First-principles data

We ran r²SCAN ΔSCF on r²SCAN+rVV10 geometries on an N atom (bonded to 2 C and Sn; N-C 1.44 to 1.45 Å, N-Sn 2.07 Å) of intact adsorbed Sn(NMe2)4 on hydroxylated (-111) surface of monoclinic HfO2 with 2.3 terminal and 2.3 bridging OH groups per nm² (coverage 0.76 per nm²) (remark: not checked against measurements; at best metastable, as a reacted form is lower) and found that its ΔBE(N 1s) relative to N bound to 2 C and Sn in TDMASn vapor is -0.58 eV, its initial-state component of the N 1s chemical shift with respect to N with one Sn and 2 C neighbours in tetrakis(dimethylamido)tin(IV) vapour is 0.22 eV and its final-state (screening) part of the N 1s shift relative to N bonded to 2 C and Sn in gaseous Sn(NMe2)4 is -0.80 eV.

We ran PBEsol ΔSCF on r²SCAN+rVV10 geometries on an N atom (in C7H12NZr; bonded to 2 C and Zr) of the adsorbed product of the step O-Zr(C5H5)(NMe2)2* → O-ZrH(C5H5)(NMe2)* + MeN=CH2 (earlier: ZrCp(NMe2)3 binds at O-H and loses NMe2 as HNMe2) on α-cristobalite SiO2(101) surface with 4.9 single silanol groups per nm² (coverage 0.61 per nm²) (remark: not checked against measurements; the product may have lower forms) and found that its N 1s BE shift relative to the average over 3 N atoms with 2 C and one Zr neighbor in free ZrCp(NMe2)3 molecules is 0.82 eV.